## a Si dangling bond (backed by two Si and one O) with added H near the interface of HfO2 on Si(001), 0.6 Å into the Si from interface 2, the lower (001) face of Si against HfO2
HSE06 hybrid DFT results
remark: one site in one model; a lower structure may be missing; this method missed its lab check
Eb (positive if bound) vs. H_i at a depth of 7.9 Å in Si, at EF = Ev(Si): 1.82 eV
binding energy relative to interstitial H at a depth of 7.9 Å in the Si (positive if bound) with the Fermi level at Si midgap: 2.70 eV
Eb (relative to H_i at 7.9 Å depth in Si, EF = EC of Si, positive if bound): 2.50 eV